{"formula": "EuH2P2O7", "sg": "C2/c, No. 15", "xc": "r2SCAN", "volume [Å³ per atom]": 13.2}
{"formula": "YBr (yttrium monobromide)", "sg": "R-3m, No. 166", "xc": "r2SCAN+rVV10", "electron mass (in the ab plane) [m_e]": 3.3, "electron mass (along c) [m_e]": 7.1}